Simulation summary

Compound	Case	Method	Remark	Result
the reaction Rh(CH2CHCH2)(CO)2* → Rh(CH2CCH2)(CO)2* + H* on Si-terminated MnP-type RhSi(011) (axes b < a < c)	-	optB88-vdW//rev-vdW-DF2	this method puts whole depositions too far uphill	energy of reaction with all species adsorbed separately -0.09 eV
CHCHCCH(a) → CHCCHC(a) + H(a) on the Ru(10-11) facet	-	RPBE//rev-vdW-DF2	not checked against measurements	energy of reaction with all species adsorbed separately -0.31 eV
clean TiN(100)	reaction [C4H9S]* + MoOCl4 → Cl* + [C4H9S]MoOCl3* at a full inhibitor layer of butanethiol (bound by BuSH → C4H9S* + ½ H2; 5.6 per nm²), less one molecule per cell,, 1.78 nm² cell	rev-vdW-DF2//r²SCAN+rVV10	not checked against measurements; other bonds change too; the reference layer relaxed to a lower form	overall energy change of reaction from isolated reactants to isolated products 0.40 eV
otherwise clean Ge(001)-(2×1) surface	reaction BH2* → BH* + H* (decomposition of an adsorbed fragment; the group's H moves to a surface Ge atom that is three or more bonds from its site, and its B atom bonds to a surface Ge atom that is two bonds from its site) at the two atoms of one dimer (Ge-BH2 and Ge-H), 2.56 nm² cell	HSE06-D3(BJ)//r²SCAN+rVV10	not checked against measurements; a state with two lone dangling bonds may have a lower, spin-polarized form; the surface rearranged as it relaxed	reaction energy ΔE 0.67 eV
clean molybdenum (110) surface	reaction MoCl5 → MoCl4* + Cl* at a full inhibitor layer of imidazole (bound by imidazole → C3H3N2* + ½ H2; 5.9 per nm²), less one molecule per cell,, 1.54 nm² cell	rev-vdW-DF2//r²SCAN+rVV10	not checked against measurements	E(adsorbed products) − E(separated reactants) -3.34 eV
clean tungsten (110) surface	reaction [C2H5O]* + HfCl4 → Cl* + [C2H5O]HfCl3 at a full inhibitor layer of ethanol (bound by EtOH → C2H5O* + ½ H2; 6.7 per nm²), 1.48 nm² cell	rev-vdW-DF2//r²SCAN+rVV10	not checked against measurements	E(adsorbed products) − E(separated reactants) -0.96 eV
Ti(CH3)Cl2(ads) → Ti(CH3)Cl(ads) + Cl(ads) on Al-terminated Al3Ti(110)	-	r²SCAN+rVV10//rev-vdW-DF2	this method puts whole depositions too far uphill; may include the slab's own magnetism	energy of reaction with all species adsorbed separately 0.50 eV
amorphous SiO2 with 4.1 OH per nm²	reaction [C4H9O3P]H* + HfCl4 → [C4H9O3P]HfCl3* + HCl at a full inhibitor layer of butylphosphonic acid (bound by BuPO3H2 + OH* → PC4H10O3* + H2O; 3.4 per nm²), 1.45 nm² cell	r²SCAN+rVV10	not checked against measurements; a chelated product may be lower; one patch of a glass that a learned potential made; the separated products may be too high; the slab has a lower form	overall energy change of reaction from isolated reactants to isolated products -0.82 eV
sixfold-coordinated site on the α-AlF3 (01-12) surface	ligand transfer F* + BCl3 → Cl* + BFCl2, which hands Cl to a top Al atom (originally bonded to 6 F; already with 2 Cl in place of as many F), 1.92 nm² cell	r²SCAN+rVV10	not checked against measurements; the product has a lower form	ΔE_r from isolated reactants to desorbed products 2.27 eV; reaction energy of the product desorption step 0.66 eV
H abstraction from SiH2N(C(CH3)(NCH3))(CH3)* by the Si-terminated CoSi2(111) surface to give SiHN(C(CH3)(NCH3))(CH3)* and H*	-	optB88-vdW//rev-vdW-DF2	not checked against measurements	energy of reaction with all species adsorbed separately 0.07 eV
NH3* → NH2* + H* on Rh(111) already carrying 3.0 × 10¹⁴ CH2CHCH2/cm²	1.01 nm² cell	optB88-vdW//rev-vdW-DF2	not checked against measurements	energy of reaction with all species adsorbed separately 0.07 eV
surface reaction AlH3F_ads → AlH3_ads + F_ads on RhAl(110), Al/Rh termination	-	RPBE//rev-vdW-DF2	this method puts whole depositions too far uphill	energy of reaction with all species adsorbed separately 0.90 eV
dissociation of Ta(NH3)I5* into Ta(NH3)I4* and I* on N-terminated ε-TaN(10-11)	-	rev-vdW-DF2	this method puts whole depositions too far uphill	energy of reaction with all species adsorbed separately -3.50 eV
SiFI* → SiI* + F* step on ruthenium/silicon-terminated CsCl-type RuSi(110)	-	rev-vdW-DF2	not checked against measurements	energy of reaction with all species adsorbed separately 0.64 eV
the reaction Mo(NH3)(CO)3* → Mo(NH3)(CO)2* + CO* on Mo/N-terminated β-Mo2N(001)	-	r²SCAN+rVV10//rev-vdW-DF2	this method puts whole depositions too far uphill; the surface itself rearranges	energy of reaction with all species adsorbed separately -0.57 eV
reaction Sc(Me-amd)* → Sc(CH3NC(CH3)NCH2)* + H* on Al/Sc-terminated Al3Sc(111)	Me-amd: N,N'-dimethylacetamidinate	optB88-vdW//rev-vdW-DF2	this method puts whole depositions too far uphill	energy of reaction with all species adsorbed separately 0.08 eV
surface reaction MoCl4* + SiCl3* ⟶ MoCl3* + SiCl4* on the Si-terminated tetragonal MoSi2(112) slab	-	r²SCAN+rVV10//rev-vdW-DF2	this method puts whole depositions too far uphill	energy of reaction with all species adsorbed separately -0.63 eV
borophosphosilicate glass with three B and two P to 14 Si (modelled as Si28B6P4O75)	reaction B-O + H2O → B-OH + H-O of one molecule with one B-O bond, at one 1.38 Å bond picked as typical, with the attacked B bonded to 3 O, and the leaving O to 1 B and 1 P at an angle of 142° to the bond	r²SCAN on r²SCAN+rVV10 geometries	the same calculation in r2SCAN+rVV10 missed its lab check on reaction energies; the glass is a bond-switching model	reaction energy ΔE referenced to the isolated molecule and the bare glass, negative if favorable -0.20 eV
W native oxide, modeled as a-WO3 with 4.1 OH/nm²	reaction O-[C5H13O2Si]* + Hf(NMe2)4 → O-Hf(NMe2)3* + [C5H13O2Si]NMe2 (Hf(NMe2)4 = tetrakis(dimethylamido)hafnium) at a full inhibitor layer of trimethoxy(propyl)silane (bound by Si(nPr)(OMe)3 + H* → SiC5H13O2* + CH4O; 2.0 per nm²), less one molecule per cell,, 1.46 nm² cell	r²SCAN+rVV10	not checked against measurements; one patch of a glass that a learned potential made	E(adsorbed products) − E(separated reactants) -0.56 eV
the reaction Ni(tmeda)Cl* + Al(CH3)2Cl2* → Ni(tmeda)(CH3)Cl* + Al(CH3)Cl2* on Al/Ni-terminated NiAl(110)	tmeda: tetramethylethylenediamine	rev-vdW-DF2	this method puts whole depositions too far uphill; a bond is so stretched that an adsorbate may be little more than its pieces	energy of reaction with all species adsorbed separately 0.41 eV
a-Si2N2O	reaction Si-O + H2 → Si-H + H-O of one molecule with one Si-O bond, at one 1.63 Å bond picked for a low transition state, with the attacked Si bonded to 3 O and 1 N, and the leaving O to 2 Si at an angle of 120° to the bond	rev-vdW-DF2 on r²SCAN+rVV10 geometries	the same calculation in r2SCAN+rVV10 missed its lab check on reaction energies; a learned potential made the glass; the attacked bond doesn't fully break	reaction energy ΔE referenced to the isolated molecule and the bare glass, negative if favorable 0.44 eV
reaction SiH3Cl* → SiH3* + Cl* on Si-terminated ZrSi2(021) (axes c < a < b)	-	optB88-vdW//rev-vdW-DF2	not checked against measurements	energy of reaction with all species adsorbed separately -1.49 eV
SiH3CH3(ads) → CH3(ads) + SiH3(ads) on C49-TiSi2(021) (Si termination, a < c < b)	-	r²SCAN+rVV10//rev-vdW-DF2	not checked against measurements	energy of reaction with all species adsorbed separately -1.31 eV
CHNH2* → NH2* + CH* step on the Si-terminated PtSi(011) surface, indexed with b < a < c	-	rev-vdW-DF2	not checked against measurements; the surface itself rearranges	energy of reaction with all species adsorbed separately -0.07 eV
a-Si3N4 slab terminated by NH2 (4.3 nm⁻²) and NH (4.3 nm⁻²)	reaction [CHO2]* + Hf(NMe2)4 → NMe2* + [CHO2]Hf(NMe2)3 (Hf(NMe2)4 = tetrakis(dimethylamido)hafnium) at a full inhibitor layer of HCOOH (bound by HCOOH + NH2* → CHO2* + NH3; 4.3 per nm²), 1.16 nm² cell	rev-vdW-DF2//r²SCAN+rVV10	not checked against measurements; its edge-sharing tetrahedra may be unusually reactive; one patch of a glass that a learned potential made; other bonds change too; the slab has a lower form	E(adsorbed products) − E(separated reactants) -1.82 eV; overall energy change of reaction from isolated reactants to isolated products -0.46 eV
bare Al0.5Ga0.5As(110)	reaction Ga(CH3)3(g) → Ga(CH3)2* + CH3* (dissociative adsorption; Ga(CH3)2 goes to the As atom and CH3 to the Ga atom) at two bonded surface atoms (bare Ga and bare As), 1.36 nm² cell	r²SCAN+rVV10	not checked against measurements; one random arrangement of the alloy	reaction energy from separated reactants to product -1.40 eV
a-HfO2	reaction Hf-O + HF → Hf-F + H-O of one molecule with one Hf-O bond, at one 1.92 Å bond picked for a low transition state and for a low product, with the attacked Hf bonded to 7 O, and the leaving O to 2 Hf at an angle of 113° to the bond	r²SCAN on r²SCAN+rVV10 geometries	the same calculation in r2SCAN+rVV10 missed its lab check on reaction energies; a learned potential made the glass; other bonds change too; the search is unsure in glasses with a metal; the molecule falls apart with no barrier; the attacked bond doesn't fully break	reaction energy ΔE referenced to the isolated molecule and the bare glass, negative if favorable -1.51 eV
reaction Ni(dmap)* → Ni(CH3N(CH2)CH2CH(CH3)O)* + H* on Ni-terminated δ-Ni2Si(100) (axes b < a < c)	dmap: 1-dimethylamino-2-propoxide	r²SCAN+rVV10//rev-vdW-DF2	this method puts whole depositions too far uphill	energy of reaction with all species adsorbed separately 0.47 eV
a-TiO2 with an OH site density of 4.1 sites/nm²	reaction [C6H5N]H* + Ru(EtCp)2 → [C6H5N]Ru(EtCp)* + EtCpH (Ru(EtCp)2 = bis(ethylcyclopentadienyl)ruthenium) at a full inhibitor layer of aniline (bound by aniline + OH* → C6H6N* + H2O; 2.7 per nm²), less one molecule per cell,, 1.46 nm² cell	HSE06-D3(BJ)//r²SCAN+rVV10	not checked against measurements; one patch of a glass that a learned potential made	E(adsorbed products) − E(separated reactants) 0.47 eV
*NH3 + *Cl → *NH2 + *HCl on Ir(111)	-	rev-vdW-DF2	not checked against measurements	energy of reaction with all species adsorbed separately 1.48 eV
the reaction SiCl2I2* → SiCl2I* + I* on Ni/Si-terminated NiSi(111)	-	r²SCAN+rVV10//rev-vdW-DF2	not checked against measurements	energy of reaction with all species adsorbed separately -1.93 eV
Si(001)-(2×1):H surface, apart from the reacting sites	reaction I* + H* → HI(g) (recombinative desorption) at the two atoms of one dimer (Ge-I and Ge-H), 2.36 nm² cell	HSE06-D3(BJ)//r²SCAN+rVV10	not checked against measurements; a structure isn't fully relaxed	ΔE(ads. products), pre-desorption reaction energy 2.45 eV; E_des (product) 0.16 eV